Calculated properties

Calculations on perovskite SrTiO3 with 1 Sc for Ti and 1 interstitial H in 4 formula units (lowest arrangement found, stress-free, space group P1) with r²SCAN+rVV10 (remark: not checked against measurements) yield a ⟨Sr–X⟩ bond length of 2.704 Å, a shortest Sr–ligand distance of 2.512 Å, an effective coordination number (ECoN) of Sr of 10.1, a maximum Sr displacement from the ideal position of 0.28 Å, a ⟨Ti–X⟩ bond length of 1.942 Å and a shortest Ti–ligand distance of 1.850 Å.

Calculations on Sr3Ti2O7 (Ruddlesden-Popper) ((001)-oriented film under +1% biaxial strain, space group I4/mmm) with r²SCAN+rVV10 (remark: not checked against measurements) yield a ⟨Sr–X⟩ bond length of 2.697 Å, a shortest Sr–ligand distance of 2.465 Å, an effective coordination number (ECoN) of Sr of 9.7, a maximum Sr displacement from the ideal position of 0.01 Å, a ⟨Ti–X⟩ bond length of 1.961 Å and a shortest Ti–ligand distance of 1.939 Å.

Calculations on perovskite SrTiO3 with 1 La for Sr and 1 Al for Ti in 4 formula units (lowest arrangement found, (001) film clamped to the lattice of LaNiO3, space group P2) with r²SCAN+rVV10 (remark: not checked against measurements; for one orientation of the dopants) yield a ⟨Sr–X⟩ bond length of 2.689 Å, a shortest Sr–ligand distance of 2.575 Å, an effective coordination number (ECoN) of Sr of 11.1, a maximum Sr displacement from the ideal position of 0.09 Å, a ⟨La–X⟩ bond length of 2.648 Å and a shortest La–ligand distance of 2.533 Å.

Calculations on Sr4Ti3O10 (Ruddlesden-Popper) ((001) film clamped to the lattice of SrVO3, space group Cmce) with r²SCAN+rVV10 (remark: not checked against measurements) yield a ⟨Sr–X⟩ bond length of 2.676 Å, a shortest Sr–ligand distance of 2.491 Å, an effective coordination number (ECoN) of Sr of 10.1, a maximum Sr displacement from the ideal position of 0.04 Å, a ⟨Ti–X⟩ bond length of 1.936 Å and a shortest Ti–ligand distance of 1.912 Å.

Calculations on defect-pyrochlore-structured SrZrO3 (stress-free I4122 structure) with r²SCAN+rVV10 (remark: not checked against measurements; the defect-pyrochlore cell's phonons weren't tested) yield a ⟨Sr–X⟩ bond length of 2.509 Å, an effective coordination number (ECoN) of Sr of 5.6, a ⟨Zr–X⟩ bond length of 2.115 Å and an effective coordination number (ECoN) of Zr of 6.

With r²SCAN+rVV10, we obtain for SrTiO3 (perovskite) ((111)-oriented film under -1% biaxial strain, space group C2/c) (remark: not checked against measurements; its symmetry isn't settled) a ⟨Sr–X⟩ bond length of 2.726 Å, a shortest Sr–ligand distance of 2.623 Å, an effective coordination number (ECoN) of Sr of 11.6, a maximum Sr displacement from the ideal position of 0.00 Å, a ⟨Ti–X⟩ bond length of 1.944 Å and a shortest Ti–ligand distance of 1.942 Å.

With r²SCAN+rVV10, we obtain for the 4-formula-unit perovskite SrTiO3 cell containing 2 Sc in place of Ti and 1 vacant O site (energetically most favorable arrangement found, stress-free monoclinic cell (Cm)) (remark: not checked against measurements) a ⟨Sr–X⟩ bond length of 2.685 Å, a shortest Sr–ligand distance of 2.536 Å, an effective coordination number (ECoN) of Sr of 8.7, a maximum Sr displacement from the ideal position of 0.33 Å, a ⟨Sc–X⟩ bond length of 2.052 Å and a shortest Sc–ligand distance of 1.964 Å.

Calculations on a coherent, periodic (111) multilayer of perovskite-phase SrTiO3 and CaZrO3 (3 and 1 cation planes in turn, stress-free, space group R3) with r²SCAN+rVV10 (remark: not checked against measurements) yield a ⟨Sr–X⟩ bond length of 2.717 Å, a shortest Sr–ligand distance of 2.526 Å, an effective coordination number (ECoN) of Sr of 10.4, a maximum Sr displacement from the ideal position of 0.15 Å, a ⟨Ca–X⟩ bond length of 2.442 Å and a shortest Ca–ligand distance of 2.381 Å.

With r²SCAN+rVV10, we obtain for Ruddlesden-Popper Sr2TiO4 with 1 Ba for Sr in 4 formula units (stress-free, space group P4mm) (remark: not checked against measurements) a ⟨Sr–X⟩ bond length of 2.672 Å, a shortest Sr–ligand distance of 2.461 Å, an effective coordination number (ECoN) of Sr of 8.7, a maximum Sr displacement from the ideal position of 0.05 Å, a ⟨Ba–X⟩ bond length of 2.722 Å and a shortest Ba–ligand distance of 2.541 Å.

With r²SCAN+rVV10, we obtain for the Ruddlesden-Popper phase Sr2TiO4 with 2 K-for-Sr and 2 Ta-for-Ti substitutions per 4 formula units (lowest-energy arrangement identified, zero stress, space group P4mm) (remark: not checked against measurements) a ⟨Sr–X⟩ bond length of 2.689 Å, a shortest Sr–ligand distance of 2.383 Å, an effective coordination number (ECoN) of Sr of 8.6, a maximum Sr displacement from the ideal position of 0.13 Å, a ⟨K–X⟩ bond length of 2.763 Å and a shortest K–ligand distance of 2.510 Å.

Calculations on SrTiO3 (perovskite) ((001) film clamped to the lattice of BaSnO3, space group Ima2) with r²SCAN+rVV10 (remark: not checked against measurements) yield a ⟨Sr–X⟩ bond length of 2.749 Å, a shortest Sr–ligand distance of 2.600 Å, an effective coordination number (ECoN) of Sr of 10.2, a maximum Sr displacement from the ideal position of 0.26 Å, a ⟨Ti–X⟩ bond length of 1.894 Å and a shortest Ti–ligand distance of 1.837 Å.

With r²SCAN+rVV10, we obtain for Sr3Ti2O7 (Ruddlesden-Popper) ((001) film clamped to the lattice of SrMoO3, space group Fmm2) (remark: not checked against measurements; functionals give different space groups) a ⟨Sr–X⟩ bond length of 2.700 Å, a shortest Sr–ligand distance of 2.458 Å, an effective coordination number (ECoN) of Sr of 9.6, a maximum Sr displacement from the ideal position of 0.08 Å, a ⟨Ti–X⟩ bond length of 1.960 Å and a shortest Ti–ligand distance of 1.917 Å.